Relaxed structures from a DFT study of an O vacancy near the interface of SiO2 on the polar faces of Al0.25Ga0.75N

They can include metastable forms and reference structures, such as a clean host or a free molecule. Learned potentials proposed many of the starting structures, and made any amorphous part.

A periodic cell (Al20Ga59H6N75O72Si33, charge +1, net moment 1 μB), relaxed in HSE06:
265
Lattice="11.4786 0 0 -0.4415 11.4701 0 0.8757 -0.6175 24.9292" pbc="T T T"
N 2.273 8.878 0.436
N 8.476 7.187 0.509
N 4.611 11.085 0.597
N 9.394 4.174 0.698
N 3.276 5.743 0.726
N 0.147 6.469 0.71
N 5.398 7.957 0.686
N 6.229 4.917 0.77
N 10.746 9.587 0.845
N 7.772 10.339 0.845
N 1.869 0.427 0.86
N 10.356 1.146 0.931
N 7.214 1.921 0.881
N 1.022 3.413 0.856
N 4.118 2.718 0.98
Ga 10.277 7.734 1.243
Ga 4.078 9.324 1.227
Ga 3.731 0.871 1.333
Ga 11.143 4.718 1.35
Ga 8.02 5.42 1.277
Ga 1.903 7.055 1.276
Ga 7.203 8.529 1.313
Al 1.034 10.089 1.312
Ga 6.786 0.105 1.364
Ga 9 2.41 1.416
Ga 2.77 3.998 1.442
Al 5.002 6.195 1.388
Al 9.471 10.872 1.447
Al 0.576 1.674 1.461
Ga 5.898 3.188 1.516
N 10.259 7.742 3.214
N 4.088 9.249 3.218
N 1.087 10.005 3.21
N 6.758 0.108 3.304
N 3.71 0.875 3.293
N 0.613 1.665 3.32
N 11.156 4.714 3.288
N 8.021 5.468 3.252
N 4.989 6.241 3.282
N 1.957 7.04 3.254
N 7.141 8.504 3.255
N 9.428 10.813 3.314
N 8.961 2.426 3.352
N 5.896 3.227 3.421
N 2.792 4.024 3.369
Ga 1.934 0.352 3.885
Ga 10.309 1.145 3.927
Ga 1.015 3.46 3.948
Ga 9.379 4.23 3.93
Al 6.303 4.998 3.927
Al 3.246 5.775 3.916
Ga 0.15 6.504 3.878
Ga 8.496 7.242 3.893
Al 5.406 8.009 3.869
Al 2.369 8.781 3.89
Ga 10.765 9.52 3.868
Ga 7.642 10.292 3.915
Ga 4.559 11.04 3.922
Ga 7.196 1.895 3.971
Ga 4.107 2.681 3.95
N 1.921 0.36 5.825
N 6.306 4.995 5.817
N 3.216 5.781 5.814
N 0.174 6.474 5.847
N 8.504 7.265 5.84
N 5.397 8.047 5.776
N 2.387 8.761 5.813
N 10.759 9.532 5.812
N 10.302 1.136 5.856
N 7.175 1.86 5.901
N 4.097 2.673 5.884
N 0.98 3.467 5.874
N 9.426 4.236 5.87
N 7.603 10.327 5.864
N 4.58 11.026 5.88
Al 11.168 4.719 6.449
Al 1.913 7.005 6.427
Ga 10.284 7.757 6.445
Ga 9.409 10.805 6.429
Al 6.748 0.107 6.475
Ga 3.686 0.864 6.469
Ga 0.597 1.648 6.459
Ga 8.964 2.42 6.451
Ga 5.88 3.208 6.486
Ga 2.765 3.983 6.453
Ga 8.062 5.483 6.511
Ga 4.994 6.268 6.503
Ga 7.157 8.525 6.489
Al 4.127 9.273 6.45
Ga 1.041 10.051 6.453
N 11.167 4.692 8.33
N 1.917 6.987 8.333
N 6.741 0.126 8.365
N 3.659 0.907 8.418
N 0.628 1.606 8.398
N 8.959 2.405 8.367
N 5.85 3.244 8.438
N 2.797 3.944 8.387
N 10.254 7.776 8.385
N 7.118 8.494 8.449
N 4.162 9.246 8.363
N 1.047 10.111 8.428
N 9.409 10.794 8.359
N 8.017 5.457 8.459
N 5.045 6.262 8.494
Al 4.101 2.697 8.932
Ga 0.104 6.484 8.933
Ga 2.375 8.779 8.922
Al 1.94 0.407 9.005
Ga 10.291 1.123 8.951
Ga 7.191 1.924 9.01
Ga 1.017 3.418 9.018
Ga 9.399 4.185 9.006
Ga 3.263 5.705 9.036
Ga 10.726 9.547 9.016
Ga 7.631 10.299 8.979
Ga 4.545 11.059 9.011
Al 6.305 4.966 9.13
Ga 8.494 7.248 9.09
Al 5.411 8.02 9.147
N 4.069 2.736 10.77
N 10.285 1.136 10.854
N 9.421 4.121 10.916
N 0.143 6.512 10.855
N 2.338 8.73 10.89
N 7.665 10.301 10.893
N 1.966 0.419 10.958
N 7.24 1.921 10.962
N 0.979 3.338 10.959
N 3.188 5.748 11.024
N 8.521 7.241 11.029
N 10.755 9.583 11.004
N 4.517 11.037 10.983
N 6.302 4.936 11.092
N 5.339 8.08 11.131
Al 1.859 6.98 11.19
Ga 1.074 10.084 11.34
Ga 6.769 0.12 11.501
Ga 3.79 1.001 11.474
Al 0.531 1.577 11.522
Al 9.005 2.386 11.527
Ga 11.184 4.694 11.503
Ga 9.395 10.854 11.498
Ga 5.805 3.087 11.56
Ga 2.733 3.906 11.638
Ga 8.147 5.412 11.659
Ga 10.306 7.749 11.719
Ga 7.21 8.545 11.657
Al 3.968 9.351 11.688
Ga 4.968 6.224 11.8
O 5.068 1.962 13.013
O 11.72 1.02 13.147
O 9.286 2.147 13.221
H 2.789 3.758 13.16
O 11.372 5.153 13.243
H 10.531 7.885 13.234
O 3.052 9.668 13.215
O 6.906 -0.143 13.267
O 8.684 5.241 13.379
O 7.578 8.897 13.422
O 5 6.019 13.631
O 9.105 11.052 13.613
Si 10.293 1.1 13.896
Si 7.547 10.396 13.977
Si 10.077 5.22 14.179
Si 5.203 2.196 14.626
O 6.346 3.367 14.787
O 3.273 7.577 14.766
Si 3.191 9.173 14.761
Si 4.16 6.247 14.983
O 3.726 2.581 15.167
O 10.186 3.984 15.213
O 3.029 5.098 15.201
O 10.076 6.519 15.186
O 4.57 9.809 15.257
O 5.629 0.922 15.51
O 10.593 1.418 15.451
O 7.101 10.517 15.533
O 1.155 3.14 15.669
Si 2.688 3.64 15.797
O 1.957 9.493 15.792
O 7.739 5.534 15.922
Si 5.559 10.883 15.915
Si 11.063 2.896 15.98
Si 7.118 4.01 16.065
Si 8.943 6.606 16.31
O 5.036 6.424 16.381
O 8.678 8.207 16.596
O 10.977 9.608 16.635
O 8.164 2.949 16.685
Si 1.023 9.274 17.089
O 5.963 4.146 17.2
O 2.946 3.726 17.372
Si 9.546 9.33 17.381
O 5.3 10.686 17.488
O 10.628 2.978 17.556
Si 5.583 5.63 17.708
O 8.667 10.652 17.707
O 9.454 6.103 17.765
O 1.081 7.819 17.855
Si 9.067 2.905 18.032
O 1.554 10.389 18.211
O 6.895 6.188 18.532
O 8.821 1.542 18.833
Si 3.099 4.49 18.752
O 4.389 5.473 18.789
Si 8.41 5.684 18.929
O 10.056 8.892 18.867
Si 5.649 -0.424 19.032
O 8.569 4.077 19.044
O 1.83 5.466 19.02
Si 8.654 -0.023 19.057
O 4.832 0.968 19.188
Si 1.327 6.977 19.239
O 7.158 -0.345 19.555
O 3.252 3.247 19.772
O 4.418 9.797 19.797
Si 1.538 10.791 19.759
O 2.539 7.825 19.956
Si 3.8 1.789 20.139
O 2.507 0.753 20.201
Si 10.188 9.729 20.245
O 8.892 6.378 20.299
O 11.551 6.843 20.267
O 9.174 10.962 20.27
O 11.674 10.363 20.479
Si 3.326 9.014 20.658
Si 10.15 7.024 21.073
O 9.95 8.605 21.34
O 4.534 2.035 21.531
O 5.753 -0.222 22.157
O 3.588 8.681 22.189
O 10.079 6.417 22.593
Si 5.301 1.22 22.674
O 6.101 8.648 23.145
O 1.547 7.346 23.239
O 5.35 4.206 23.267
O 11.489 4.286 23.3
O 2.753 4.739 23.334
O 10.191 1.943 23.39
O 8.788 4.15 23.414
O 7.372 6.264 23.409
O 1.523 0.898 23.509
O 6.499 1.965 23.455
O 4.657 6.636 23.534
O 8.207 -0.576 23.552
O 8.717 8.318 23.593
Si 2.675 8.415 23.571
O 2.059 9.935 23.58
Ga 6.024 10.379 23.564
O 10.331 10.351 23.609
O 4.096 0.772 23.737
Ga 1.189 5.592 23.696
Si 8.935 6.728 23.705
Si 10.21 3.484 23.816
Ga 7.027 3.768 23.767
Si 6.131 7.255 23.846
Ga 11.255 0.603 23.888
Si 4.197 5.099 23.859
Si 2.716 0.001 24.044
Si 8.864 9.85 24.006
H 8.04 1.288 24.787
H 1.924 2.781 24.762
H 11.558 9.071 24.757
H 5.08 2.15 24.9

A periodic cell (Al20Ga59H6N75O72Si33), relaxed in HSE06:
265
Lattice="11.4786 0 0 -0.4415 11.4701 0 0.8757 -0.6175 24.9292" pbc="T T T"
N 2.273 8.881 0.43
N 8.475 7.187 0.508
N 4.609 11.087 0.595
N 9.39 4.175 0.704
N 3.273 5.749 0.727
N 0.143 6.472 0.712
N 5.399 7.957 0.687
N 6.226 4.919 0.771
N 1.873 0.439 0.873
N 10.354 1.149 0.936
N 7.21 1.924 0.883
N 1.02 3.42 0.861
N 10.741 9.587 0.851
N 7.771 10.338 0.853
N 4.115 2.722 0.976
Ga 10.275 7.736 1.238
Ga 4.07 9.324 1.212
Ga 3.733 0.873 1.324
Ga 11.141 4.724 1.346
Ga 8.017 5.424 1.271
Ga 1.901 7.068 1.262
Ga 7.2 8.529 1.306
Al 1.035 10.092 1.289
Ga 6.781 0.104 1.354
Ga 8.998 2.41 1.413
Ga 2.769 4.004 1.436
Al 5 6.2 1.383
Al 9.47 10.874 1.444
Al 0.575 1.679 1.457
Ga 5.894 3.191 1.511
N 10.258 7.745 3.216
N 4.088 9.251 3.216
N 1.087 10.009 3.202
N 6.758 0.111 3.302
N 3.712 0.879 3.292
N 0.612 1.669 3.321
N 11.155 4.717 3.29
N 8.02 5.471 3.252
N 4.988 6.244 3.281
N 1.956 7.043 3.252
N 7.14 8.505 3.255
N 9.428 10.816 3.314
N 8.959 2.429 3.354
N 5.894 3.23 3.421
N 2.791 4.027 3.367
Ga 1.935 0.353 3.875
Ga 10.309 1.148 3.922
Ga 4.106 2.683 3.946
Ga 1.015 3.463 3.944
Ga 9.377 4.233 3.925
Al 6.302 5.001 3.922
Al 3.244 5.779 3.909
Ga 0.151 6.508 3.872
Ga 8.495 7.246 3.891
Al 5.404 8.013 3.863
Al 2.368 8.784 3.882
Ga 10.767 9.524 3.86
Ga 7.641 10.294 3.909
Ga 4.558 11.041 3.915
Ga 7.194 1.895 3.966
N 1.922 0.362 5.82
N 6.307 4.998 5.816
N 3.216 5.784 5.812
N 0.174 6.477 5.845
N 8.505 7.269 5.841
N 5.397 8.05 5.775
N 2.388 8.764 5.809
N 10.761 9.535 5.808
N 10.303 1.138 5.855
N 7.174 1.862 5.899
N 4.097 2.675 5.883
N 0.981 3.47 5.873
N 9.426 4.239 5.87
N 7.604 10.329 5.864
N 4.581 11.029 5.879
Ga 8.965 2.421 6.446
Ga 2.766 3.986 6.45
Al 11.169 4.722 6.445
Al 1.913 7.009 6.421
Ga 10.286 7.762 6.443
Al 4.127 9.276 6.447
Ga 1.042 10.054 6.449
Ga 9.411 10.806 6.426
Al 6.748 0.109 6.473
Ga 3.686 0.865 6.466
Ga 0.6 1.648 6.456
Ga 5.881 3.211 6.482
Ga 8.062 5.486 6.508
Ga 4.994 6.272 6.5
Ga 7.157 8.528 6.487
N 11.169 4.694 8.327
N 1.919 6.99 8.328
N 6.742 0.128 8.365
N 3.661 0.909 8.417
N 0.633 1.605 8.397
N 8.961 2.406 8.363
N 5.851 3.247 8.435
N 2.799 3.946 8.385
N 10.257 7.782 8.386
N 7.117 8.497 8.45
N 4.163 9.249 8.362
N 1.05 10.114 8.424
N 9.413 10.794 8.358
N 8.018 5.461 8.458
N 5.045 6.266 8.494
Ga 10.293 1.124 8.95
Al 4.103 2.698 8.93
Ga 0.106 6.488 8.93
Ga 2.375 8.782 8.922
Al 1.945 0.406 9.011
Ga 7.192 1.927 9.008
Ga 1.019 3.419 9.016
Ga 9.401 4.187 9.002
Ga 3.263 5.709 9.035
Ga 10.735 9.552 9.025
Ga 7.636 10.301 8.979
Ga 4.546 11.061 9.016
Al 6.305 4.969 9.129
Ga 8.495 7.253 9.09
Al 5.409 8.025 9.15
N 10.289 1.136 10.85
N 4.073 2.739 10.767
N 9.423 4.122 10.91
N 0.144 6.515 10.851
N 2.34 8.728 10.885
N 7.671 10.303 10.891
N 1.975 0.42 10.964
N 7.242 1.925 10.958
N 0.98 3.338 10.956
N 3.189 5.75 11.022
N 8.521 7.247 11.028
N 10.767 9.589 11.014
N 4.519 11.037 10.989
N 6.303 4.94 11.09
N 5.336 8.085 11.137
Al 1.86 6.981 11.195
Ga 1.091 10.086 11.381
Ga 6.775 0.122 11.5
Ga 3.8 1.009 11.492
Al 0.534 1.576 11.521
Al 9.009 2.386 11.525
Ga 11.185 4.696 11.5
Ga 9.4 10.856 11.51
Ga 5.808 3.09 11.562
Ga 2.735 3.907 11.636
Ga 8.15 5.415 11.656
Ga 10.308 7.752 11.72
Ga 7.209 8.551 11.66
Al 3.956 9.355 11.701
Ga 4.969 6.226 11.807
O 5.067 1.957 13.006
O 11.722 1.008 13.141
O 9.295 2.143 13.215
H 2.79 3.758 13.155
O 11.379 5.163 13.235
H 10.53 7.881 13.236
O 2.983 9.681 13.208
O 6.926 -0.12 13.263
O 8.695 5.241 13.367
O 7.573 8.908 13.421
O 5.005 6.013 13.632
O 9.109 11.051 13.618
Si 10.299 1.098 13.901
Si 7.543 10.405 13.988
Si 10.084 5.222 14.177
Si 5.207 2.198 14.626
O 3.282 7.589 14.727
O 6.361 3.362 14.77
Si 3.166 9.187 14.768
Si 4.156 6.257 14.983
O 3.728 2.599 15.143
O 10.194 3.974 15.192
O 3.022 5.109 15.187
O 10.084 6.516 15.182
O 4.572 9.83 15.179
O 10.604 1.42 15.449
O 5.624 0.925 15.509
O 7.085 10.522 15.536
O 1.161 3.147 15.657
Si 2.693 3.651 15.795
O 1.982 9.492 15.84
O 7.747 5.538 15.9
Si 5.536 10.879 15.92
Si 11.072 2.9 15.98
Si 7.126 4.016 16.053
Si 8.95 6.607 16.31
O 5.028 6.431 16.38
O 8.693 8.204 16.595
O 11.005 9.572 16.644
O 8.171 2.957 16.675
O 5.96 4.152 17.172
Si 1.052 9.289 17.167
O 2.963 3.73 17.36
Si 9.576 9.321 17.389
O 10.632 2.994 17.547
O 5.241 10.648 17.47
Si 5.577 5.627 17.709
O 8.696 10.651 17.684
O 9.456 6.084 17.756
O 1.116 7.808 17.893
Si 9.072 2.899 18.028
O 1.525 10.39 18.277
O 6.902 6.175 18.521
O 8.842 1.53 18.813
Si 3.099 4.469 18.762
O 4.395 5.449 18.789
Si 8.415 5.675 18.927
O 10.05 8.881 18.879
Si 8.65 -0.038 19.034
O 8.567 4.066 19.043
O 1.824 5.431 19.023
Si 5.172 10.964 19.042
O 4.791 0.889 19.214
Si 1.388 6.968 19.281
O 7.145 -0.337 19.486
O 3.264 3.216 19.756
O 4.509 9.686 19.809
Si 1.623 10.681 19.899
O 2.614 7.731 20.011
Si 3.747 1.731 20.141
O 2.443 0.76 20.228
O 8.908 6.362 20.295
O 11.574 6.832 20.286
Si 10.193 9.742 20.252
O 9.124 10.934 20.271
O 11.632 10.399 20.504
Si 3.206 9.122 20.625
Si 10.166 7.029 21.062
O 9.934 8.6 21.339
O 4.511 2.025 21.528
O 5.785 -0.206 22.138
O 3.548 8.733 22.189
O 10.08 6.415 22.591
Si 5.296 1.219 22.655
O 6.117 8.65 23.152
O 5.342 4.206 23.269
O 11.488 4.282 23.314
O 2.745 4.745 23.345
O 1.515 7.358 23.26
O 10.181 1.94 23.403
O 8.783 4.145 23.421
O 7.376 6.264 23.411
O 1.527 0.933 23.547
O 6.483 1.969 23.461
O 4.662 6.636 23.535
Si 2.655 8.437 23.527
Ga 6.016 10.381 23.543
O 8.202 -0.568 23.577
O 8.719 8.321 23.605
O 1.984 9.936 23.64
O 10.329 10.354 23.628
O 4.107 0.734 23.734
Ga 1.18 5.604 23.686
Si 8.939 6.732 23.696
Si 10.206 3.483 23.819
Ga 7.019 3.766 23.759
Si 6.132 7.255 23.84
Ga 11.259 0.604 23.881
Si 4.193 5.106 23.855
Si 8.861 9.854 24.011
Si 2.71 0.003 24.05
H 8.037 1.289 24.789
H 1.919 2.783 24.767
H 11.558 9.069 24.762
H 5.085 2.15 24.895
